First-principles data

bare Nb(100), recoil ejection of Nb from the surface, kick along the outward normal to the Nb atom, which has 9 Nb-Nb bonds to the surface and is outermost, 0.87 nm² cell at 0 K, one trajectory after a recoil of 7.7 eV | r2SCAN molecular dynamics | elevation of Nb relative to its starting height at an elapsed time of 142.44 fs 3.57 angstrom | elevation of Nb relative to its starting height at an elapsed time of 178.44 fs 4.03 angstrom | elevation of Nb relative to its starting height at an elapsed time of 226.44 fs 4.56 angstrom